Simulation summary

orthorhombic SnPb2SiGe4 [Amm2], ε_biax = -0.75% in the (010) plane
functional: SevenNet-l3i5 (machine-learned potential)
strain energy: 0.734 meV/atom
average in-plane normal stress (+ tensile, − compressive): -0.541 GPa